DFT (r2SCAN) predicts that BeSiB2N4 [Pmn21] has a volume of 7.0 Å³ per atom.
HSE06+D3 gives YCuTe2 [R3m] a volume of 27.6 Å³ per atom.
DFT (r2SCAN) gives TiGeSi [Fdd2] a volume of 14.9 Å³ per atom.
DFT (r2SCAN) predicts that NiFeHfTi2Mo18S41 [P1] has a volume of 18.5 Å³ per atom.
DFT (r2SCAN) gives tetragonal La₄AlN₃ [I4mm, tetragonal] a volume of 20.8 Å³ per atom.
r2SCAN+rVV10 gives triclinic La₆CuW₂O₁₃Cl₅ [P-1, triclinic] a volume of 15.3 Å³ per atom.
DFT-PBEsol gives MnCo [P4/mmm] a volume of 10.4 Å³ per atom.
DFT (r2SCAN) predicts that orthorhombic TaIrB₃ [Cmcm, orthorhombic] has a volume of 9.5 Å³ per atom.
HSEsol predicts that triclinic Na₂₀Ag₄Ge₈PoSe₂₇ [P1, triclinic] has a volume of 25.5 Å³ per atom.
r2SCANh gives tetragonal ordered Ba₀.₁₂₅Ca₀.₈₇₅WO₄ [P-4, tetragonal] a volume of 13.4 Å³ per atom.
DFT (r2SCAN) predicts that tetragonal LiMg₄RhF₁₂ [I4₁md, tetragonal] has a volume of 11.0 Å³ per atom.
DFT (r2SCAN) gives trigonal PbTcO₃ [P31c, trigonal] a volume of 13.6 Å³ per atom.